Calculations on In₃AsP₂ (Cc) with r2SCAN+rVV10 yield an ionisation energy of a hydrogen-like donor of 4.2 meV, a hydrogenic donor radius of 128.4 Å and a static dielectric constant for point-charge screening of 13.4.

Calculations on Li₆Bi₂O₇ (P2₁/c) with DFT-r2SCAN yield a G-modulus of 50 GPa and a Young's modulus of 126 GPa.

Calculations on ordered Hg₀.₀₆₂₅Zn₀.₉₃₇₅O (Cm) with B3LYP yield a formation energy per atom of -1.56 eV per atom.

With DFT-HSE06, we obtain for CsTmZnTe3 (Cmcm) (remark: 4f levels left out) a calculated bandgap energy of 2.09 eV.

With DFT-r2SCAN, we obtain for Nb₃N₂ (Immm) a density ρ of 8.24 g/cc, an energy relative to competing phases of 96 meV/atom, a cohesive energy (E_coh) of 6.85 eV per atom and a DOS at EF of 0.54 per eV per atom.

With r2SCAN+rVV10, against HSE06's band edges, we obtain for substitutional boron on the carbon site (BC) in AlC₃NS₂Cl₅ (P-1) a depth ΔE of the deepest defect level from the closer of Ec and Ev of 0.16 eV and an EC − ED of 1.24 eV.

With r2SCAN+rVV10, we obtain for AgCuSiTe₃ (P2₁/m) a formation energy per atom of 0.06 eV per atom.

With DFT-r2SCAN, we obtain for Cu3VS4 (I-42m) a total magnetic moment per atom of 0.00 μ_B/atom.